First-principles data

ZrNbW4 [F-43m] by PET-OMAD-S (machine-learned potential) => V/N 18 Å^3/atom
NbTaSn$_{2}$O$_{7}$ [Cm], +2% uniaxial strain along [001] by PBEsol (remark: without LO-TO splitting) => highest-frequency Γ mode without LO–TO splitting 815 cm^-1
Ag$_{2}$P$_{2}$O$_{7}$ [C2/m], +3.38% shear strain between [001] and [010] by r2SCAN => ΔE vs. the undeformed cell 1.933 meV per atom, τ$_{shear}$ 1.418 GPa
Pt$_{2}$Ta$_{2}$HfS$_{10}$ [C2/m], +1.5% biaxial strain in the (100) plane by HSE06+D3(BJ) => theoretical energy band gap 0.0 eV